LDA (VWN) run on Co2Ag2Si3Ge [Pm] (remark: doubtful: it includes the strain energy of another functional's geometry) finished: excess enthalpy over a mechanical mixture of Pmc21 CoAgSi2 and Pmc21 CoAgGe2 = -2.842 meV/atom